r²SCAN predicts that La$_6$MgIn (space group Fm-3m, No. 225) has a crystallographic density D$_x$ of 6.07 g/cm3, a signed distance to the hull of all other phases (positive above) of 22 meV per atom, an E$_{coh}$ per atom of 3.67 eV per atom and a total DOS at the Fermi energy of 1.23 per eV per atom. r2SCAN+U+rVV10 predicts that CrVSCl3 (space group C2/c) has a crystallographic density D$_x$ of 3.44 g/cm3. r2SCAN+U predicts that LiNi$_2$FeO$_4$ (space group Pmm2, No. 25) has a crystallographic density D$_x$ of 5.65 g/cm3 and a signed distance to the hull of all other phases (positive above) of 35 meV per atom. r²SCAN predicts that LiLuSi (space group P-62m, No. 189) has a crystallographic density D$_x$ of 6.23 g/cm3, a signed distance to the hull of all other phases (positive above) of -60 meV per atom, an E$_{coh}$ per atom of 4.15 eV per atom and a total DOS at the Fermi energy of 0.07 per eV per atom. r2SCAN+rVV10 gives KLuZnSe$_3$ (space group Cmcm, No. 63) a crystallographic density D$_x$ of 5.51 g/cm3, a signed distance to the hull of all other phases (positive above) of 15 meV per atom and an E$_{coh}$ per atom of 4.14 eV per atom. r2SCAN+rVV10 predicts that CsTiBr$_3$ (space group Pm-3m, No. 221) has a crystallographic density D$_x$ of 4.52 g/cm3 and an E$_{coh}$ per atom of 3.65 eV per atom. r2SCAN+D4 predicts that LuMoO$_4$(IO$_3$) (space group P-1, No. 2) has a crystallographic density D$_x$ of 5.55 g/cm3. r²SCAN gives Ba3Dy4O9 (space group R3) a crystallographic density D$_x$ of 7.36 g/cm3. r²SCAN gives ZrRhSb (space group F-43m) a crystallographic density D$_x$ of 8.41 g/cm3 and an E$_{coh}$ per atom of 5.70 eV per atom. r²SCAN predicts that K$_2$PtAs$_2$ (space group Cmcm, No. 63) has a crystallographic density D$_x$ of 5.14 g/cm3, a signed distance to the hull of all other phases (positive above) of 178 meV per atom, an E$_{coh}$ per atom of 3.07 eV per atom and a total DOS at the Fermi energy of 0.738 per eV per atom. GGA-PBEsol predicts that MgZr$_2$Ru (space group P4/mmm, No. 123) has a crystallographic density D$_x$ of 6.70 g/cm3 and a total DOS at the Fermi energy of 0.53 per eV per atom. r²SCAN gives NdIrSi$_3$ (space group I4mm, No. 107) a crystallographic density D$_x$ of 7.89 g/cm3, a signed distance to the hull of all other phases (positive above) of -39 meV per atom and a total DOS at the Fermi energy of 0.27 per eV per atom.